DFT (r2SCAN) gives a neutral O vacancy defect (4-fold site) in lanthanum orthotantalate (space group C2/c) (24-site supercell, all Δμ = 0 relative to the elemental phases) (remark: doubtful: it includes the strain energy of another functional's geometry) a formation energy of 6.3 eV.

DFT-PBEsol predicts that a neutral In vacancy defect (next to 3 As and 1 P) in As$_7$In$_8$P (space group I$\bar{4}$2m) (32-site supercell, all Δμ = 0 relative to the elemental phases) has a formation energy of 3.4 eV.

RPBE predicts that a neutral H interstitial in platinum (27-site supercell, all Δμ = 0 relative to the elemental phases) (remark: doubtful: it includes the strain energy of another functional's geometry) has a formation energy of 0.8 eV.

DFT-PBEsol gives a neutral Y vacancy in YRu3B2 (space group P6/mmm) (36-atom cell, from the pure elements) a formation energy of 4.5 eV.

vdW-DF-C09 gives a neutral N vacancy defect (site 2 of 5) in AsGa$_6$N$_5$ (space group P3m1) (36-site supercell, all Δμ = 0 relative to the elemental phases) (remark: doubtful: it includes the strain energy of another functional's geometry) a formation energy of 1.7 eV.

PET-OMat-S (machine-learned potential) predicts that a neutral Os vacancy in FeSi-type OsSi (space group P213) (32-atom cell, Si-rich) has a formation energy of -0.4 eV.

rev-vdW-DF2 gives a neutral Ti-on-Y antisite (next to 1 Ge, 4 Si and 4 Ti) in GeSiTi$_2$Y$_2$ (space group P4mm) (24-site supercell, all Δμ = 0 relative to the elemental phases) (remark: doubtful: it includes the strain energy of another functional's geometry) a formation energy of 0.4 eV.

DFT (r2SCAN) gives a neutral Ti-on-Ba antisite in Ba$_2$NbO$_6$Ti (space group P4/mmm) (30-site supercell, all Δμ = 0 relative to the elemental phases) a formation energy of 4.0 eV.